DFT results

When a two-dimensional crystal of ZrSnSSe3 (in-plane uniaxial ε = +2%, ⊥ shortest lattice translation, other dimensions kept constant) is calculated with DFT-HSE06 (remark: doubtful), the EA is 5.67 eV.
When ScPb2TaO6 (#14) (P = 6 GPa) is calculated with DFT-PBEsol, the volume is 12.7 Å³/atom.
When MgPd5Hg2 (#139) is calculated with DFT-HSE06, the volume is 16.4 Å³/atom.
We ran DFT-r2SCAN on LiGaS2 (Amm2) and found that its CBM effective mass is 0.26 m0.
When MnC18N5H16O4 (#2) (+3% uniaxial strain parallel to [001]) is calculated with DFT-HSE06 (remark: doubtful), the harmonic mean of the directional hole effective masses is 1.874 m0.
When ScNiAl2 (#63) (under uniaxial strain of +3.6% in the [100] direction, other dimensions fixed) is calculated with DFT (LDA), the density of states within about 0.2 eV of the Fermi energy is 0.485 states/eV per atom.
We ran DFT-r2SCAN on VCrRh10 (#44) and found that its theoretical E_g is 0.00 eV.
Experiment gives Si (Fd-3m) a refractive index of 3.5 (typical value). We ran r2SCAN+D4 on Si-V (relaxed from Cmcm) and found that its RI at 193 nm is 0.548 and its extinction coefficient k at 193 nm is 2.886.